Computed values

| Compound | Symmetry | Theory | Computed band gap [eV] |
|---|---|---|---|
| Pb2ZrTiO6 | P4/mmm | HSE06 | 3.59 |